First-principles data

C₃NbTa₂ (P-3m1), neutral V_Nb defect, 48-atom cell, chemical potentials of the pure elements; DFT-HSE06 (remark: doubtful: it includes the strain energy of another functional's geometry); E_form 4.87 eV